First-principles data

GeSiO4 (space group P2) / GGA-PBEsol / calculated energy band gap 4.21 eV